r2SCAN+D3(BJ) predicts that Ga2S5 in C2/m has a largest normal-mode wavenumber at the simulation cell's Brillouin-zone center of 420.7 1/cm.
r2SCAN predicts that MnCr$_2$Se$_4$ in P-1 (biaxially strained by -2% in the (001) plane) (remark: doubtful) has a largest normal-mode wavenumber at the simulation cell's Brillouin-zone center of 296.2 1/cm, a largest on-site spin moment of 4.380 Bohr magnetons, a strain energy per atom of 6.788 meV per atom and an average in-plane normal stress (+ tensile, − compressive) of -2.752 GPa.
HSE06 gives Tl$_2$PbICl$_3$ in Cm a largest normal-mode wavenumber at the simulation cell's Brillouin-zone center of 182.5 1/cm.
PET-MAD-S 1.6 (machine-learned potential) gives Ti$_2$Cd in C2/m a largest normal-mode wavenumber at the simulation cell's Brillouin-zone center of 294.9 1/cm.
PET-OMat-S (machine-learned potential) gives MgZn$_2$Be$_3$As$_3$H$_3$ in R3 a largest normal-mode wavenumber at the simulation cell's Brillouin-zone center of 1555 1/cm.
r2SCAN predicts that YPbGe in Pm has a largest normal-mode wavenumber at the simulation cell's Brillouin-zone center of 188.3 1/cm and an alloy formation enthalpy from the Cmcm parent compounds YGe$_2$ and YPb$_2$ of 74.60 meV per atom.
r2SCAN gives VSnO$_4$ in I4$_1$md a largest normal-mode wavenumber at the simulation cell's Brillouin-zone center of 794.3 1/cm and a largest on-site spin moment of 0.895 Bohr magnetons.
r2SCAN predicts that FrLiHgTe2 in I-4m2 (remark: doubtful: two programs disagree under PBEsol) has a largest normal-mode wavenumber at the simulation cell's Brillouin-zone center of 265.7 1/cm.
PET-MAD-S 1.6+D3(BJ) (machine-learned potential) predicts that Rb$_2$AgCl$_7$ in I4/mmm has a largest normal-mode wavenumber at the simulation cell's Brillouin-zone center of 382.1 1/cm.
HSE06 predicts that LiMgGaO$_3$ in Imm2 has a largest normal-mode wavenumber at the simulation cell's Brillouin-zone center of 619.9 1/cm.
r2SCAN predicts that K$_2$GaCoO$_4$ in Pm (in the unit cell of K$_2$AuCoO$_4$) has a largest normal-mode wavenumber at the simulation cell's Brillouin-zone center of 648.0 1/cm and a largest on-site spin moment of 1.743 Bohr magnetons.
PBEsol predicts that 2H-GaCuO2 in P63/mmc has a largest normal-mode wavenumber at the simulation cell's Brillouin-zone center of 749.3 1/cm.
r2SCAN predicts that Ca$_2$MgAl$_2$Se$_6$ in P1 has a largest normal-mode wavenumber at the simulation cell's Brillouin-zone center of 397.5 1/cm.
LDA gives Ba$_2$TiSnO$_6$ in Fm-3m a largest normal-mode wavenumber at the simulation cell's Brillouin-zone center of 776.7 1/cm.
MACE-MPA-0 (machine-learned potential) predicts that K2MnF2Cl4 in I4/mmm has a largest normal-mode wavenumber at the simulation cell's Brillouin-zone center of 598.8 1/cm.
SevenNet-l3i5 (machine-learned potential) gives Sc3PtCu2 in P2/m a largest normal-mode wavenumber at the simulation cell's Brillouin-zone center of 214.8 1/cm.
PBEsol+U predicts that Li2SnN2 in P-3m1 has a largest normal-mode wavenumber at the simulation cell's Brillouin-zone center of 598.2 1/cm.
HSE03 gives CoCu$_2$Ni in C2/m (remark: doubtful: the run may have ended in a false, metastable or unconverged electronic or spin state) a largest normal-mode wavenumber at the simulation cell's Brillouin-zone center of 268.6 1/cm.
MACE-MPA-0 (machine-learned potential) gives NiAuSn$_4$ in P4/mmm a largest normal-mode wavenumber at the simulation cell's Brillouin-zone center of 149.9 1/cm.
SevenNet-l3i5 (machine-learned potential) gives CaPbZr$_2$O$_6$ in Imm2 a largest normal-mode wavenumber at the simulation cell's Brillouin-zone center of 742.8 1/cm.
PBEsol predicts that ordered Sn$_{0.4}$Si$_{0.4}$Ge$_{0.2}$ in Cm has a largest normal-mode wavenumber at the simulation cell's Brillouin-zone center of 440.7 1/cm and an alloy formation enthalpy from the C2/m parent compounds Sn$_2$Si$_3$ and Sn$_2$Ge$_3$ of 4.896 meV per atom.
r2SCAN gives SrMg$_2$PAs in Cm a largest normal-mode wavenumber at the simulation cell's Brillouin-zone center of 335.6 1/cm.
r2SCAN predicts that ZrSnO$_4$ in Cmmm (1:1 superlattice) has a largest normal-mode wavenumber at the simulation cell's Brillouin-zone center of 764.9 1/cm.
HSE06+D3 gives LuAlBr$_5$Cl in P1 a largest normal-mode wavenumber at the simulation cell's Brillouin-zone center of 329.3 1/cm and an alloy formation enthalpy from the C2 parent compounds LuAlCl$_6$ and LuAlBr$_6$ of 1.030 meV per atom.
PBEsol predicts that Ga$_3$BN$_4$ in P-43m has a largest normal-mode wavenumber at the simulation cell's Brillouin-zone center of 733.9 1/cm and an alloy formation enthalpy from the F-43m parent compounds GaN and BN of 190.3 meV per atom.
HSE06 predicts that CdZn3TeSe3 in Pm has a largest normal-mode wavenumber at the simulation cell's Brillouin-zone center of 212.1 1/cm and an alloy formation enthalpy from the Pmm2 parent compounds CdZn$_3$Se$_4$ and CdZn$_3$Te$_4$ of 15.20 meV per atom.
HSE06 predicts that ordered Ta$_{0.5}$Nb$_{0.5}$CoSi$_{0.25}$Ge$_{0.75}$ in I-42m has a largest normal-mode wavenumber at the simulation cell's Brillouin-zone center of 362.4 1/cm and an alloy formation enthalpy from the P-4m2 parent compounds TaNbCo$_2$Si$_2$ and TaNbCo$_2$Ge$_2$ of -1.226 meV per atom.
HSE06 gives ordered MgTe$_{0.25}$S$_{0.75}$ in Cm a largest normal-mode wavenumber at the simulation cell's Brillouin-zone center of 343.5 1/cm and an alloy formation enthalpy from the P63mc parent compounds MgTe and MgS of 49.27 meV per atom.
LDA predicts that CaZnMg2O4 in Pmm2 has a largest normal-mode wavenumber at the simulation cell's Brillouin-zone center of 578.4 1/cm and an alloy formation enthalpy from the Pmmn parent compounds CaMgO$_2$ and ZnMgO$_2$ of 28.96 meV per atom.
r2SCAN predicts that TiCrN$_2$ in P4/mmm (remark: doubtful) has a largest normal-mode wavenumber at the simulation cell's Brillouin-zone center of 567.4 1/cm and a largest on-site spin moment of 2.317 Bohr magnetons.
MACE-MPA-0 (machine-learned potential) gives ordered Al$_{0.5}$Ga$_{0.5}$N in Cmmm a largest normal-mode wavenumber at the simulation cell's Brillouin-zone center of 765.0 1/cm and an alloy formation enthalpy from the P42/mnm parent compounds GaN and AlN of -3.091 meV per atom.
r2SCAN+rVV10 predicts that ZnGa2S4 in C2/m (on the lattice of NiGa2S4) has a largest normal-mode wavenumber at the simulation cell's Brillouin-zone center of 478.2 1/cm.